Computed values

amorphous indium zinc oxide with an atomic In:Zn ratio of 1:5, nearest metal to an H on metal at an O vacancy holding one H (charge -1; with two electrons trapped on metals) by HSE06 on r2SCAN geometries (remark: such values missed their lab check; a learned potential made the glass; most sites may ionize in a larger cell; some sites include a lasting rearrangement of the glass; most sites are probably less stable than at charge +1) => magnitude of the ⁶⁷Zn quadrupole coupling constant C_Q, averaged over 16 sites where the metal is Zn 18.0 MHz, min abs(C_Q) of ⁶⁷Zn over 16 sites where the atom is Zn 9.3 MHz, 16-site maximum of the magnitude of C_Q = eQV_zz/h for Zn-67 where the atom in question is Zn 37.4 MHz, ⁶⁷Zn C_Q magnitude std. dev. (1σ, 16 Zn sites) 8.7 MHz
amorphous InGaZnO4 of low density (5.53 g/cm³), nearest metal to an H on metal at an O vacancy holding one H (charge -1; with two electrons trapped on metals) by r²SCAN (remark: such values missed their lab check; a learned potential made the glass; most sites may ionize in a larger cell; some sites include a lasting rearrangement of the glass; most sites are probably less stable than at charge +1) => magnitude of the ⁶⁷Zn quadrupole coupling constant C_Q, averaged over 8 sites where the metal is Zn 25.9 MHz, min abs(C_Q) of ⁶⁷Zn over 8 sites where the atom is Zn 13.9 MHz, 8-site maximum of the magnitude of C_Q = eQV_zz/h for Zn-67 where the atom in question is Zn 46.4 MHz, ⁶⁷Zn C_Q magnitude std. dev. (1σ, 8 Zn sites) 11.1 MHz